Simulation summary

Ti2AlO5 (space group Cmcm), (001) slab, 19.3 Å film by SevenNet-0 (machine-learned potential) → γ_surf 0.86 J/m2
Sr2MgSn (space group Fm-3m), (110) slab, 14.2 Å film by GGA-PBEsol → γ_surf 0.58 J/m2